DFT results

We ran r²SCAN with HSE06 band edges on Hf₅Ge₃/silicon(111) and found that its n-type Schottky barrier is 0.423 eV and its p-type Schottky barrier is 0.696 eV.
When zinc oxide (0001)A covered by hexagonal cobalt(0001) is calculated with r²SCAN+rVV10 with HSE06 band edges (remark: this method failed a lab check: a barrier's change between two metals on one substrate), the n-type Schottky barrier is 0.592 eV and the p-type Schottky barrier is 1.93 eV.
When Si₃Ge(110) [diamond structure (100)] covered by molybdenum phosphide (0001) is calculated with r²SCAN+rVV10 with HSE06 band edges (remark: this method failed a lab check: a barrier's change between two metals on one substrate), the n-type Schottky barrier is 0.397 eV and the p-type Schottky barrier is 0.428 eV.
When the lithium phosphate (110)–copper(111) interface is calculated with r²SCAN+rVV10 with HSE06 band edges, the n-type Schottky barrier is 4.59 eV.
Measurements on Zn on ZnSe find a Schottky barrier for electrons of 0.85 eV ((001) face, laterally homogeneous contact). When zinc/zinc selenide (110) is calculated with r²SCAN with HSE06 band edges (remark: this method failed a lab check: a barrier's change between two contacts on one III–V crystal; this method failed a lab check: a barrier's change between two nitrides or other such compounds on Si or Ge), the n-type Schottky barrier is 0.697 eV and the p-type Schottky barrier is 1.59 eV.
We ran r²SCAN+rVV10 with HSE06 band edges on indium arsenide (100) covered by NbPd₃(001) (remark: this method failed a lab check: a barrier's change between two metals on one substrate) and found that its n-type Schottky barrier is -0.0358 eV and its p-type Schottky barrier is 0.327 eV.
We ran r²SCAN with HSE06 band edges on Y3Ge5 on In2AsP(001) (remark: this method failed a lab check: a barrier's change between two contacts on one III–V crystal; this method failed a lab check: a barrier's change between two nitrides or other such compounds on Si or Ge) and found that its n-type Schottky barrier is 0.119 eV and its p-type Schottky barrier is 0.631 eV.
As measured, Al on HfO2 has a Schottky barrier for electrons of 2.5 eV (ALD film on (100) Si, internal photoemission). We ran r²SCAN+rVV10 with HSE06 band edges on tetragonal hafnium oxide (101) covered by aluminum(111), lattice match 2 (remark: this method failed a lab check: a barrier's change between two metals on one substrate) and found that its n-type Schottky barrier is 1.14 eV and its p-type Schottky barrier is 5.16 eV.